When tetragonal Sc6AlGaO in P4/nmm, #129 is calculated with optB88-vdW, the electronic DOS in a window of about ±0.4 eV centered on the Fermi energy is 1.011 states/eV per atom.
We ran MACE-MPA-0 (machine-learned potential) on Ru4Rh2NiAl7 in C2/m (at 3 GPa) and found that its cell volume per atom is 13 Å³/atom.